{"compound": "BaO9TeW2", "space_group": "Pnma", "method": "r²SCAN", "number of electrons in occupied 5p states per Te atom": 1.8, "barycentre of the filled part of the Te 5p band referenced to the valence band edge E_v [eV]": -3.98, "number of electrons in occupied 2p states per O atom": 4.9, "barycentre of the filled part of the O 2p band referenced to the valence band edge E_v [eV]": -2.44}
{"compound": "Ga2Pd5Sn", "space_group": "I4/mcm", "method": "r²SCAN", "number of electrons in occupied 5s states per Sn atom": 1.3, "mean energy of the filled tin 5s states measured from the Fermi level [eV]": -8.19, "number of electrons in occupied 5p states per Sn atom": 2.6, "mean energy of the filled tin 5p states measured from the Fermi level [eV]": -3.74}
{"compound": "Hf2Sb3Te", "space_group": "Cm", "method": "r²SCAN+rVV10", "number of electrons in occupied 5d states per Hf atom": 3.2, "mean energy of the filled hafnium 5d states measured from the Fermi level [eV]": -2.32, "number of electrons in occupied 5s states per Sb atom": 1.6, "mean energy of the filled antimony 5s states measured from the Fermi level [eV]": -9.14, "number of electrons in occupied 5p states per Sb atom": 3.4, "mean energy of the filled antimony 5p states measured from the Fermi level [eV]": -2.75}
{"compound": "Ag3InF6", "space_group": "P21/c", "method": "r²SCAN", "number of electrons in occupied 2p states per F atom": 5.6, "barycentre of the filled part of the F 2p band referenced to the valence band edge E_v [eV]": -3.88}